Simulation summary

| Formula | Symmetry | System | Method | Remark | Specific surface energy [J m⁻²] |
|---|---|---|---|---|---|
| orthorhombic CaVO3 | Pnma | (110) surface | r2SCAN meta-GGA | perhaps lowered by a distortion | 1.05 |